First-principles data

When Pb3SnS2Te2 (space group Cm) is calculated with r²SCAN (remark: doubtful), the direction-averaged hole mass m_h (harmonic mean) is 0.206 m₀.
When Ti2CrWMn2 (space group P4mm) (1 + 1 superlattice) is calculated with r²SCAN, the ΔE_f is 0.03 eV per atom.
We ran r²SCAN on Ni2Sn2Al (space group P-3m1) and found that its computed bandgap energy is 0.00 eV.
We ran HSE on NaCuMnTeSe (space group P3m1) (superlattice with a 3 + 3 repeat) and found that its mean atomic volume is 23.8 Å^3/atom.
When HfSnPb (space group C2/m) (superlattice with a 2 + 2 repeat) is calculated with GGA-PBEsol, the density of states within about 0.4 eV of the Fermi energy is 0.434 states/eV per atom.
We ran PBEsol+DMFT on FeNi2W (space group P4/mmm) and found that its maximum PM-phase persistent d-shell moment is 0.146 μB, its max. d-shell μ_inst is 1.768 μB and its quasiparticle mass renormalisation is 1.246.
We ran r²SCAN on Sc3Ru2Fe (space group Cmmm) and found that its mean atomic volume is 16.6 Å^3/atom.
When GeIBr (space group P3m1) (superlattice with a 1 + 1 repeat) is calculated with r2SCAN+rVV10, the ρ is 4.800 g cm⁻³, the average nearest-neighbor distance is 2.886 Å, the lattice parameter a is 4.119 Å, the lattice constant c is 6.581 Å, the average distance between I and its 3 nearest neighbours is 2.977 Å and the average distance between Br and its 3 nearest neighbours is 2.840 Å.
When MnRhZn2 (space group P4/mmm) is calculated with MACE-MPA-0 (machine-learned potential), the K_0 is 138 GPa.
We ran GGA-PBEsol on Cd5Y (space group Cmmm) and found that its ΔE_f is -0.21 eV per atom.
When Nb4Mn3Fe (space group Pmmm) is calculated with r²SCAN (remark: doubtful: it includes the strain energy of another functional's geometry), the ΔE_f is 0.04 eV per atom.
We ran r²SCAN on MgZn3Hg2TeSSe4 (space group Cm) (2 + 2 superlattice) and found that its mean atomic volume is 25.8 Å^3/atom.